Computed values

Task: estimate the HSE06 hybrid DFT result for C on O's site next to Sc on Hf's site in HfZrO4 (Pc) (polar orthorhombic phase, Hf and Zr in alternate (001) planes, charge 0, spin 1/2, on the O site with 2 Hf and 1 Zr at a mean 2.11 Å, about C1 symmetry, nucleus: Zr with 6 O at 2.04 to 2.34 Å and 1 C at 2.36 Å, 2.36 Å from the atom with the most spin) (remark: this charge is never the stable one).
Answer: net f spin on the atom (in its PAW sphere) 0.001 electrons